{"formula": "Sr6Si2SO", "sg": "C2/m", "xc": "DFT-r2SCAN", "remark": "doubtful: the cell and its end members may not have kept one structure", "energy of mixing from Sr3SiO and Sr3SiS in the Imma structure [meV/atom]": 29.23}